Calculated properties

r²SCAN+rVV10 predicts that a film of Ti (0001) on NiSi$_{2}$ (110) (remark: this method failed its lab check) has an interfacial cleavage energy of 4.25 J/m2, a work of adhesion (limited to the metal's work of cohesion) of 4.25 J/m2 and a contact angle θ of 40 °. r²SCAN+rVV10 gives a film of Sr$_{4}$As$_{2}$O (001) on SrIn$_{2}$P$_{2}$ (0001) a work of separation (WoS) of 1.06 J/m2, a shortest distance across the interface of 2.76 Å and an interface dipole (ID) of -2.29 eV. r²SCAN+rVV10 gives a film of Pd$_{20}$Te$_{7}$ (01-12) on TiGe$_{2}$ (111) a work of separation (WoS) of 2.52 J/m2, a shortest distance across the interface of 2.41 Å and a contact potential difference of 0.27 eV. r²SCAN+rVV10 predicts that a film of hexagonal La (0001) on LaMg$_{3}$ (100) has a work of separation (WoS) of 1.62 J/m2, a shortest distance across the interface of 3.24 Å and a contact potential difference of 0.00 eV. r²SCAN+rVV10 predicts that a film of hexagonal MoTe$_{2}$ (0001) on MgPdF$_{6}$ (0001) has a work of separation (WoS) of 0.57 J/m2, a shortest distance across the interface of 2.80 Å and an interface dipole (ID) of -3.47 eV. r²SCAN+rVV10 gives a film of TaGe$_{2}$ (0001) on CdF$_{2}$ (111) (remark: this method failed a lab check: work of separation) a work of separation (WoS) of 1.14 J/m2. r²SCAN+rVV10 predicts that P-3m1 Ni2In3(0001) on Fm-3m AgCl(111) (remark: this method failed a lab check: work of separation) has a work of separation (WoS) of 1.24 J/m2. r²SCAN+rVV10 gives Pnma ZrGe(010) on Cm AlGa3N4(010) [wurtzite (11-20)] (remark: this method failed a lab check: work of separation) a work of separation (WoS) of 1.88 J/m2. r²SCAN+rVV10 gives a film of BeP$_{2}$ (11-1) on cubic HfO$_{2}$ (111) a work of separation (WoS) of 1.41 J/m2, a shortest distance across the interface of 1.58 Å and an interface dipole (ID) of 0.74 eV. r²SCAN+rVV10 gives a film of Cu$_{3}$AsS$_{4}$ (010) on GaS (0001) a work of separation (WoS) of 0.26 J/m2, a shortest distance across the interface of 2.56 Å and an interface dipole (ID) of 0.62 eV. r²SCAN+rVV10 gives a film of CuNbO$_{3}$ (110) on InSe (0001) (P6$_{3}$/mmc) a work of separation (WoS) of 0.33 J/m2, a shortest distance across the interface of 2.70 Å and an interface dipole (ID) of 0.12 eV. r²SCAN+rVV10 predicts that a film of Ni$_{3}$B (010) on MoSi$_{2}$ (110) has a work of separation (WoS) of 4.91 J/m2, a shortest distance across the interface of 2.18 Å and a contact potential difference of 0.68 eV. r²SCAN+rVV10 gives a film of HfSe$_{3}$ (001) on cubic GeTe (110) a work of separation (WoS) of 0.30 J/m2, a shortest distance across the interface of 3.62 Å and an interface dipole (ID) of 0.01 eV. r²SCAN+rVV10 predicts that CuPd(110) on O-ended PtCoO2(0001) (delafossite structure) has an interfacial cleavage energy of 2.79 J/m2, a work of adhesion (limited to the metal's work of cohesion) of 2.79 J/m2, a contact angle θ of 65 ° and an interfacial distance of 1.96 Å. r²SCAN+rVV10 predicts that P63/mmc Ta2AlC(0001) on R-3m Sr3V2O8(0001) (remark: this method failed a lab check: work of separation) has a work of separation (WoS) of 1.02 J/m2. r²SCAN+rVV10 gives I4mm BaSrTi2O6(100) [perovskite (110)] on P-4m2 InGaAs2(112) [zincblende (110)] a work of separation (WoS) of 1.12 J/m2, a shortest distance across the interface of 1.95 Å and an interface dipole (ID) of -1.66 eV. r²SCAN+rVV10 predicts that a film of PtP$_{2}$ (100) on LaSF (001) has a work of separation (WoS) of 1.46 J/m2, a shortest distance across the interface of 2.60 Å and an interface dipole (ID) of 1.00 eV. r²SCAN+rVV10 gives a film of Al$_{3}$Sc (111) on WSi$_{2}$ (001) an interfacial cleavage energy of 2.77 J/m2, a work of adhesion (limited to the metal's work of cohesion) of 2.77 J/m2, a contact angle θ of 32 ° and an interfacial distance of 2.11 Å. r²SCAN+rVV10 predicts that Au(111) on MoSi-ended Mo3Si(001) (A15 structure) has an interfacial cleavage energy of 2.91 J/m2, a work of adhesion (limited to the metal's work of cohesion) of 2.45 J/m2, a contact angle θ of 0 ° and an interfacial distance of 2.29 Å. r²SCAN+rVV10 predicts that a film of TaO$_{2}$ (100) on TiH$_{2}$ (101) has a work of separation (WoS) of 1.52 J/m2, a shortest distance across the interface of 1.85 Å and a contact potential difference of 0.82 eV. r²SCAN+rVV10 gives P63/mmc Zr2InN(0001) on Fm-3m PbS(111) (remark: this method failed a lab check: work of separation) a work of separation (WoS) of 1.67 J/m2. r²SCAN+rVV10 gives a film of TiSi$_{2}$ (010) (Fddd) on TaGe$_{2}$ (0001) a work of separation (WoS) of 3.58 J/m2, a shortest distance across the interface of 2.36 Å and a contact potential difference of 0.09 eV. r²SCAN+rVV10 predicts that a film of Pb (001) on C-terminated WC (0001) has an interfacial cleavage energy of 2.18 J/m2, a work of adhesion (limited to the metal's work of cohesion) of 0.93 J/m2, a contact angle θ of 0 ° and an interfacial distance of 1.74 Å. r²SCAN+rVV10 predicts that a film of Ir$_{2}$Si (001) on GeF$_{2}$ (100) (remark: this method failed a lab check: work of separation) has a work of separation (WoS) of 1.34 J/m2.